{"formula": "vacuum-separated ZrO2 (101) slab containing 5 cation planes and constructed from the tetragonal structure (space group P42/nmc)", "case": "indexing cell 3.6 Å × 3.6 Å × 5.2 Å, H2O uptake of 4 per 45 Å² per side", "xc": "r2SCAN+rVV10", "remark": "not checked against measurements", "spacing between cation layers 1 and 2 (counted from the surface, mean of both faces) [Å]": 2.990, "spacing between cation layers 2 and 3 (counted from the surface, mean of both faces) [Å]": 2.971}
{"formula": "substrate-free Hf0.5Zr0.5O2 film 5 cation layers thick, cut parallel to the (-111) plane of the monoclinic P21/c crystal", "case": "Hf/Zr in alternate layers, double-sided adsorption, 6 H2O per side, cell area 44 Å²", "xc": "r2SCAN+rVV10", "remark": "not checked against measurements; some molecules are loosely bound and turn easily; sensitive to the arrangement of H", "spacing between cation layers 1 and 2 (counted from the face with the higher vacuum level) [Å]": 3.147, "spacing between cation layers 2 and 3 (counted from the face with the higher vacuum level) [Å]": 3.156, "spacing between cation layers 3 and 4 (counted from the face with the higher vacuum level) [Å]": 3.155, "spacing between cation layers 4 and 5 (counted from the face with the higher vacuum level) [Å]": 3.148}
{"formula": "a free-standing (100) film of 8 cation layers cut from cubic (Fm-3m) HfO2", "case": "bare, held to its symmetry", "xc": "r2SCAN+rVV10", "remark": "not checked against measurements; keeps its phase only while its symmetry is held", "spacing between cation layers 1 and 2 (counted from the surface, mean of both faces) [Å]": 2.451, "spacing between cation layers 2 and 3 (counted from the surface, mean of both faces) [Å]": 2.539, "spacing between cation layers 3 and 4 (counted from the surface, mean of both faces) [Å]": 2.516, "spacing between cation layers 4 and 5 (counted from the surface, mean of both faces) [Å]": 2.519}
{"formula": "a free-standing (101) film of 3 cation layers cut from anatase (I41/amd) TiO2", "case": "bare", "xc": "r2SCAN+rVV10", "remark": "not checked against measurements", "spacing between cation layers 1 and 2 (counted from the surface, mean of both faces) [Å]": 3.503}
{"formula": "unsupported (111) thin film of fluorite-structured CeO2 (Fm-3m) with 5 cation layers", "case": "NH3 adsorbed on both faces, 1 per 51 Å² on each", "xc": "r2SCAN+rVV10", "remark": "not checked against measurements", "spacing between cation layers 1 and 2 (counted from the surface, mean of both faces) [Å]": 3.119, "spacing between cation layers 2 and 3 (counted from the surface, mean of both faces) [Å]": 3.136}
{"formula": "substrate-free alpha-Ga2O3 film (R-3c corundum) with (01-12) orientation and 8 layers of cations", "case": "indexing cell 5.0 Å × 5.0 Å × 13.4 Å, H2O uptake of 1 per 27 Å² per side", "xc": "r2SCAN+rVV10", "remark": "not checked against measurements", "spacing between cation layers 1 and 2 (counted from the surface, mean of both faces) [Å]": 1.528, "spacing between cation layers 2 and 3 (counted from the surface, mean of both faces) [Å]": 2.119, "spacing between cation layers 3 and 4 (counted from the surface, mean of both faces) [Å]": 1.525, "spacing between cation layers 4 and 5 (counted from the surface, mean of both faces) [Å]": 2.101}